1. orthorhombic B1 Li1 Ti1 in Cmcm: hybrid DFT (HSE06) (remark: without LO-TO splitting) highest zone-center phonon frequency 916 cm⁻¹